First-principles data

Within DFT-HSE06, ZrP2Se6 [R3] is found to have a theoretical layer band gap of 2.53 eV. Within DFT-HSE06, a substitutional Fe impurity at the Ga site in hexagonal GaN is found to have an emission width at 300 K (hole capture at charge -1) of 0.50 eV. Within r2SCAN+rVV10, the (11-23) surface of HgCd4Te5 [R3m] (ending in Te over Cd, Te, Cd, Te, Cd, Te and Cd and, on the other side, ending in Hg over Te) is found to have a mean surface energy of 0.40 J/m² and a mean tensile surface stress averaged over directions of 0.2 N/m. V_Ag migration in AgHgSI [Pmma] (ion charge: 1, path: the easiest) was studied in r2SCAN+rVV10 on a learned potential's paths, where its migration barrier equals 0.25 eV. Within r2SCAN+rVV10 with HSE06 band edges, a substitutional N impurity at the Se site in Mg4TeSe3 [R3m] (site 3a at 0 0 0.06, in the growth that favours it most) is found to have a formation energy with Fermi level in mid gap of 1.12 eV. Within DFT-HSE06, a substitutional La impurity at the Hg site in MgHgS2 [P3m1] is found to have a transition level above valence band (+1/0) of 1.71 eV and a transition level below conduction band (+1/0) of 0.02 eV. Within DFT-HSE06, the (101) surface of CuFeS2 [I-42d] (ending in Cu over S and Cu, from the bulk band edges) is found to have an ionization energy of 6.36 eV. A (0 1 1)-oriented surface of Ga2GeO5 [Pnnm] (terminated by O over GaO2, from the bulk band edges) was studied in DFT-r2SCAN, where its ionization energy equals 7.88 eV.